Calculated properties

LiSi2N3 (#36)
functional: G0W0 with the Bethe-Salpeter equation (from r2SCAN)
lowest zero-momentum exciton energy E_X (G0W0/BSE): 7.24 eV
calculated excitonic binding energy entering the optical bandgap: 0.64 eV